First-principles data

| formula | symmetry | system | functional | surface energy σ [J m-2] |
|---|---|---|---|---|
| Ti2BC | P21/m | (100) surface, 8.7 Å film | DFT (PBEsol) | 1.9 |